First-principles data

Lu2Se7Si2 (C2/m); DFT (LDA); calculated smallest direct gap 1.006 eV
Ag3BrI2 (Imm2); HSEsol; calculated smallest direct gap 2.213 eV; hole mass (harmonic mean over directions) 0.501 m_e
F2O2U (R-3m); r²SCAN+D3(BJ); calculated smallest direct gap 2.729 eV
Ag6NbPS8 (P-4m2); WC; calculated smallest direct gap 1.674 eV